Simulation summary

Calculations on an O atom (bonded to 3 In at 2.02 to 2.11 Å) in amorphous InGaZnO<sub>4</sub> with a low mass density of 4.75 g cm⁻³ (defect-free quenched configuration #3) with r²SCAN with semicore states (remark: such values missed their lab check; a learned potential made the glass) yield a ¹⁷O QCC (C_Q) of 3.71 MHz.